Task: estimate the r²SCAN+rVV10 result for InMe3 adsorbed on bare Cu(110) (coverage 0.93 per nm², reacted: split into InCH3 (on Cu) and 2 × CH3 (on Cu), 2 In-C bonds opened).
Answer: closest bonding distance of adsorbate In to surface Cu 2.65 Å and closest bonding distance of adsorbate C to surface Cu 2.04 Å